Formula & Symmetry & System & Functional & Remark & Electron effective mass [electron masses] \\
\hline
ordered InSe0.5S0.5 & P-6m2, no. 187 & - & PBE+D3(BJ) & - & 0.09 \\
Tl2InI3 & Cmmm, no. 65 & - & LAK & - & 0.28 \\
LiSbO2 & C2/c & - & DFT-PBEsol & - & 0.59 \\
rock-salt CaS & - & (001)-plane biaxial strain: -1.5% & PBE+D3 & doubtful & 0.40 \\
TiSiO4 & Cmmm & - & DFT-PBEsol & - & 0.82 \\
Cu3NbSe3S & R3m, no. 160 & - & DFT (LDA) & - & 1.03 \\
Cu2Cd3P10 & R3m, no. 160 & - & DFT-PBEsol & - & 0.22 \\
Ba3B2As4 & P2_12_12_1, no. 19 & external pressure of 2 GPa & DFT-PBEsol & - & 0.61 \\
PbZnNCl & P3m1, no. 156 & (0001)-plane biaxial strain: -1.5% & TASK & doubtful & 0.36 \\
In3Se2S & Cm, no. 8 & (100)-plane biaxial strain: +2% & PBE+D3(BJ) & - & 0.09 \\
YSc2InN4 & Cm, no. 8 & - & DFT-PBEsol & doubtful & 0.40 \\
MgCdGa4O8 & F-43m, no. 216 & - & PBEsol+D3 & - & 0.22 \\
GeSiO4 & P21 & - & MS2 & - & 0.57 \\
HfWO5 & Pmn2_1, no. 31 & (010)-plane biaxial strain: -1% & RPBE & - & 0.81 \\
ordered Sn0.5Si0.5O2 & C222_1, no. 20 & - & DFT-PBE & - & 0.58 \\
La4LiGaO8 & C2/m, no. 12 & - & DFT-PBEsol & - & 0.85 \\